Simulation summary

When anatase TiO2 with 1 Nd for Ti and 1 Ta for Ti in 8 formula units (lowest arrangement found, stress-free) is calculated with DFT (LDA) (remark: the same calculation in r2SCAN+rVV10 missed its lab check; functionals give different forms of the rutile cell; these methods wrongly put other TiO2 phases below rutile), the total energy referenced to the rutile polymorph is -80.5 meV per formula unit.